{"compound": "zinc-blende SiGe", "space_group": "F-43m", "system": "B on Ge's site next to P on Si's site, an ordered alloy, charge 0, C3v symmetry", "method": "r²SCAN", "d(P–B) at the defect (64-atom host supercell, 1 k-point) [Å]": 2.091, "net spin magnetic moment [μ_B]": 0}